Simulation summary

transition-state theory on HSE06-D3(BJ)//r2SCAN+rVV10 predicts that the reaction O-H* + Ru(acac)3 → O-Ru(acac)2* + Hacac (Ru(acac)3 = tris(acetylacetonato)ruthenium) at a full inhibitor layer of (dimethylamino)trimethylsilane (bound by SiMe3(NMe2) + H* → SiC3H9* + C2H7N; 0.7 per nm²) on SiOCH, modeled as methylated amorphous SiO<sub>2</sub> with 2.8 Si-CH<sub>3</sub> and 1.4 OH per nm² (at a gas pressure of 10 Pa, in a 1.45 nm² simulation cell) (remark: not checked against measurements; an unconfirmed saddle; crowded by its periodic images; one patch of a glass that a learned potential made; the separated products may be too high; the slab may have a lower form; with estimated vibrations) has a base-10 logarithm of the per-site net rate in s⁻¹ at 150 °C, assuming no competing reactions of -13.7, a base-10 logarithm of the per-site net rate in s⁻¹ at 250 °C, assuming no competing reactions of -11.3 and a base-10 logarithm of the per-site net rate in s⁻¹ at 350 °C, assuming no competing reactions of -10.0.
transition-state theory on optB88-vdW//r2SCAN+rVV10 predicts that the reaction N-H* + Ru(EtCp)(dmpd) → N-Ru(EtCp)* + Hdmpd (Ru(EtCp)(dmpd) = (2,4-dimethylpentadienyl)(ethylcyclopentadienyl)ruthenium) at a full inhibitor layer of acetic acid (bound by AcOH + NH2* → C2H3O2* + NH3; 4.3 per nm²) on amorphous Si<sub>3</sub>N<sub>4</sub> with surface densities of 4.3 NH<sub>2</sub> and 4.3 NH per nm² (at a gas pressure of 10 Pa, in a 1.16 nm² simulation cell) (remark: not checked against measurements; from a constrained structure, not a true saddle; its edge-sharing tetrahedra may be unusually reactive; one patch of a glass that a learned potential made; the slab has a lower form; with estimated vibrations) has a base-10 logarithm of the per-site net rate in s⁻¹ at 150 °C, assuming no competing reactions of -22.2, a base-10 logarithm of the per-site net rate in s⁻¹ at 250 °C, assuming no competing reactions of -18.1 and a base-10 logarithm of the per-site net rate in s⁻¹ at 350 °C, assuming no competing reactions of -15.3.